Ir [Fm-3m, no. 225], free-standing (111) nanofilm (thickness 5.12 nm), 23-layer slab by DFT-r2SCAN (remark: not checked against measurements) → per-atom excess energy E_exc vs. bulk (0 K) 0.088 eV atom⁻¹, excess energy per unit nominal surface area at 0 K 2.51 J m-2
OsAl [Pm-3m], free-standing 0.59 nm diameter [100] nanowire, 6 atoms per repeat, as Al3Os3 by RPBE on rescaled r2SCAN geometries (remark: not checked against measurements) → per-atom excess energy E_exc vs. bulk (0 K) 1.510 eV atom⁻¹, excess energy per unit nominal surface area at 0 K 2.57 J m-2
intermetallic Al3Hf [I4/mmm, no. 139], free-standing (112) nanofilm (thickness 1.17 nm), D0_22 structure, 5 atomic layers thick by RPBE on rescaled r2SCAN geometries (remark: not checked against measurements) → per-atom excess energy E_exc vs. bulk (0 K) 0.260 eV atom⁻¹, excess energy per unit nominal surface area at 0 K 1.40 J m-2
IrSi (iridium silicide) [Pnma, no. 62], free-standing (100) nanofilm (thickness 1.94 nm), 21 atomic layers thick, Si surface and Ir subsurface layers on each side, 1.00 Å apart before relaxation by PBEsol on rescaled r2SCAN geometries (remark: not checked against measurements) → per-atom excess energy E_exc vs. bulk (0 K) 0.257 eV atom⁻¹, excess energy per unit nominal surface area at 0 K 2.85 J m-2
ZrSi2 (zirconium silicide) [Cmcm, no. 63], free-standing (110) nanofilm (thickness 1.91 nm), 32 atomic planes thick, silicon outermost on each side, initially 0.37 Å from the silicon plane beneath by PBEsol on rescaled r2SCAN geometries (remark: not checked against measurements) → E − E_bulk per atom (0 K, μ of excess atoms set to that of diamond-cubic Si) 0.191 eV atom⁻¹, surface energy per nominal area at 0 K (excess atoms referenced to diamond-cubic Si) 1.77 J m-2